DFT results

1. 4H-SiC [P6₃mc], Zr_C defect, 4H polytype, quasi-cubic (k) C site, charge +1, 1 unpaired electron, Zr relaxed off the site: PBEsol (remark: from a small supercell, whose images affect the defect strongly) distance r(Zr–Si) to the 4th nearest Si (counting atoms neighbouring Zr or its site before relaxation) 2.66 Å, longitudinal spring constant between zirconium and its 4th nearest silicon atom among the neighbors of its relaxed and initial positions 6.1 eV/Å²